Simulation summary

At the hybrid DFT (HSE06) level, NbVW (space group P-3m1) (+3.6% shear, axes [0001] and [1-100]) (remark: without LO-TO splitting) shows a highest Γ-point phonon frequency of 280 cm-1.
According to DFT (r2SCAN), BSi2As (space group I-42d) (remark: without LO-TO splitting) has a highest Γ-point phonon frequency of 754 cm-1.
According to PET-MAD-S 1.6 (machine-learned potential), AgTlSiSe4 (space group I-4) (remark: without LO-TO splitting) has a highest Γ-point phonon frequency of 399 cm-1.
According to rev-vdW-DF2, NbMoSe3Te (space group P3m1) (-3% biaxial strain in the (0001) plane) (remark: without LO-TO splitting) has a highest Γ-point phonon frequency of 311 cm-1.